At the r2SCAN+rVV10 level, a surface Hf atom (bonded to 6 O, and to C of the adsorbate; 0.8 Å below the adsorbate-free surface's top heavy atom) beside intact adsorbed AlEt3 on bare monoclinic HfO2(-111) (coverage 0.76 per nm²) shows a smallest bond length d(Hf–O) of 2.06 Å, a max. Hf-O bond distance of 2.24 Å and a Hf–C bond length to the adsorbate of 2.63 Å.